Computed values

- Ba3RuCu2O9 (P-3m1): DFT (PBEsol) density of states within about 0.4 eV of the Fermi level 0.514 states/eV per atom, spin polarisation near the Fermi level 27.84 %, largest spin moment on one atom 0.616 μB
- Mn2FeSn (Cmcm): PET-OMat-S (machine-learned potential) transverse speed of sound in a polycrystal 2.721 km/s, elastic Debye temperature 364.5 K
- tetragonal intermetallic MgMoPd6 (P4/mmm), Cu_Pd center (next to 4 Mo and 8 Pd), 1/24 substitution: BEEF-vdW (remark: doubtful: it includes the strain energy of another functional's geometry) substitution energy 0.29 eV
- hexagonal yttrium gallium arsenide Y6GaAs2 (P-62m): optB88-vdW calculated band gap 0.00 eV